DFT results

HSE06-D3(BJ) on r2SCAN+rVV10 geometries run on bilayer of α-In2Se3 (fourfold side up) on α-In2Se3 (fourfold side down) in AbBcA AcBbA stacking, biaxial strain ε = +1%, site order: bottom to top, uppercase = anion (remark: not checked against measurements; sensitive to the layer spacing, which this method didn't relax) finished: ΔE vs. AbBcA BaCcB stacking = 168.97 meV per unit cell